Calculated properties

## SrTe2O7 [P212121]
DFT (r2SCAN) results
compression modulus: 79 GPa

## TaW2Pt2 [P4/mmm], (112) surface
DFT (r2SCAN) results
vacuum work function: 4.62 eV